vdW-DF-C09 predicts that a Sc-for-Zr substitution (Sc_Zr) in hafnium zirconium nitride (HfZrN2) in P-6m2, hexagonal (1 in 9) (remark: doubtful: it includes the strain energy of another functional's geometry) has a ΔE_sub of -0.22 eV.